| Crystal | Symmetry | Case | Functional | Remark | Result |
|---|---|---|---|---|---|
| β-Ga2O3 (C2/m) with H on 2.78% of the O sites (1.6×10²¹ cm⁻³) | - | periodic array of neutral dopants, site beside 3 Ga (1 of them tetrahedral), at the undoped r2SCAN lattice, site symmetry m, no spin-orbit coupling | r²SCAN | not checked against measurements; another form is close in energy, and other methods may prefer it; the Fermi level is uncertain | EF − E_CBM 1.054 eV |
| gaseous SnMeI3 | - | name: triiodo(methyl)tin | PBE0-D3(BJ)//ωB97X-D3(BJ) | not checked against measurements; probably a little low, as the bonds to iodine come out too short | vertical EA 1.02 eV; anion vertical electron detachment energy (VEDE) 2.85 eV |
| amorphous In-Ga-Zn oxide (In:Ga:Zn = 1:2:1) | - | O atom (bonded to 1 In and 2 Ga; 2.74 Å from the defect) at interstitial H (charge -1; as a hydroxyl; nearest metals Ga at 2.4 Å, Zn at 2.5 Å, Zn at 2.5 Å, In at 2.6 Å and Ga at 2.8 Å) | r²SCAN | such values missed their lab check; a learned potential made the glass; metals trap two of the electrons, and in HSE06 such forms are almost never as stable as charge +1 | ¹⁷O quadrupolar coupling constant C_Q 4.59 MHz; EFG tensor asymmetry 0.83 |
| α-cristobalite SiO2(101) with 4.9 single silanols per nm² | - | surface O atom (bonded to 2 Si, and to La of the adsorbate; 1.7 Å below the adsorbate-free surface's top heavy atom) beside the adsorbed product of the step La-O-H* + HfCl4 → La-O-HfCl3* + HCl (earlier: LaCp3 binds at O-H and loses Cp as CpH, then H2O replaces the grafted group's Cp with OH, releasing CpH (twice)), coverage 0.61 per nm² | r2SCAN+rVV10 | the product may have lower forms | shortest O-Si bond distance 1.63 Å; longest O-Si bond distance 1.64 Å; surface–adsorbate O–La bond length 2.86 Å |
| wurtzite gallium nitride | P6_3mc | Ni-on-Ga substitution (Ni_Ga), charge -1, spin 1, about C1 symmetry, nucleus: Ni with 4 N at 2.01 to 2.03 Å, part of the defect and with the most spin | HSE06 | not checked against measurements | eQV_zz/h for ⁶¹Ni -34.4 MHz; asymmetry parameter of the electric-field-gradient (EFG) tensor 0.64 |
| planar-constrained hexagonal h-Al0.75Sc0.25N with 16.7% of the cations replaced by Y | - | clamped to the wurtzite phase's (0001) plane at 0% biaxial strain, one quasi-random Al28Sc12Y8N48 cell | r2SCAN+rVV10 | not checked against measurements | energy relative to the wurtzite film 236.9 meV per formula unit |
| rhodium aluminide (RhAl) | Pm-3m | N at an interstitial site (N_i), most stable site, N taken from NH3 with release of H2 | RPBE on rescaled r2SCAN geometries | not checked against measurements | dissolution energy neglecting zero-point vibrations 3.88 eV; ΔE_sol (with r2SCAN ZPE correction) 3.47 eV |
| planar-constrained hexagonal h-AlN with 16.7% of the cations replaced by Zn and 16.7% by Zr | - | stress-free, one quasi-random Al32Zn8Zr8N48 cell | r²SCAN | not checked against measurements | lattice parameter a 3.392 Å; c-axis lattice parameter 4.374 Å |
| Si–Si oxidation in SiH(SiH3)F–SiH3 (Si cluster model) by CH3COOOH(aq) | - | 3 further explicit waters, etchant at 1 mol/L, multistep oxidation | LC-ωPBE-D3(BJ)/SMD//B3LYP-D4 | this method missed its lab check | overall free-energy barrier ΔG‡ (25 °C, largest climb from the reactants or any earlier minimum) 93.8 kJ mol⁻¹; log10 of the reaction rate per bond in 1/s from the Eyring equation at 25 °C with 1 M etchant -3.6 |
| reaction HF + Zn(OH)(OSn(OH)3)(H2O)2 → SnF(OH)3 + Zn(OH)2(H2O)2 in water | - | undissociated molecules at 1 mol/L in pure water, no explicit solvent | PBE0-D3(BJ)/SMD//B3LYP-D4 | checked against only a few measurements; the continuum hydrates HF too weakly | Gibbs free energy of reaction at 25 °C -21.2 kJ mol⁻¹ |
| β-silicon nitride | - | Bi-on-Si substitution (Bi_Si), net spin 0 μB at charge +1 and 1 μB at charge 0 | HISS + one-dimensional multiphonon theory with HSE06 coupling | one charge is never the lowest (negative U); such values missed their lab check badly, and real capture can be far faster | direct nonradiative multiphonon hole capture cross section at T = 300 K, initial charge state 0 5.7e-22 cm² |
| the gas-phase reaction Sr(OiPr)2 → Sr(OiPr) + OiPr | - | - | r2SCAN-D4//PBE0-D3(BJ) | not checked against measurements | DH_298 (bond dissociation enthalpy) 366.5 kJ mol⁻¹ |
| adsorbed TiCl4 on an unsupported WS2 monolayer | - | coverage 0.72 per nm², intact | rev-vdW-DF2//r2SCAN+rVV10 | not checked against measurements | E_ads (negative for stable adsorption) -0.40 eV |
| clean Mo(110) surface | - | tricarbonyl(trimethylenemethane)ruthenium adsorbed on a full inhibitor layer of bis(dimethylamino)dimethylsilane (bound by SiMe2(NMe2)2 → SiC6H17N2* + ½ H2; 2.0 per nm²), less one molecule per cell,, 1.54 nm² cell | transition-state theory on rev-vdW-DF2//r2SCAN+rVV10 | not checked against measurements; the adsorbed molecule has taken so much charge that it has all but reacted; the inhibitors move aside, over an unknown barrier; with estimated vibrations | Arrhenius activation energy of molecular desorption at 250 °C 5.01 eV; log10 of the first-order rate constant for molecular desorption in s⁻¹ at 150 °C -39.8; log10 of the first-order rate constant for molecular desorption in s⁻¹ at 250 °C -28.4; log10 of the first-order rate constant for molecular desorption in s⁻¹ at 350 °C -20.7 |
| fluorinated α-phase Al2O3(0001) with 10.2 F per square nanometre | - | top Al atom (originally bonded to 3 F and 3 O) carrying 3 Br (the surface has 3 F fewer), in a rebuilt form of the surface, 1.37 nm² cell | r2SCAN+rVV10 | a state may be metastable; the starting site has a lower form; the surface has many rebuilt forms, and lower ones may exist | atomic charge of Al from Bader analysis 2.50 e; total Bader charge of the ligands -2.32 e; outward displacement of the Al atom -0.01 Å; shortest bond distance from the Al atom to the surface 1.83 Å; number of remaining Al–surface bonds 3 |
| gaseous Mn(MeCp)⁺ | - | cation of: (methylcyclopentadienyl)manganese | ωB97M-V//ωB97X-D3(BJ) | - | GS spin multiplicity 6 |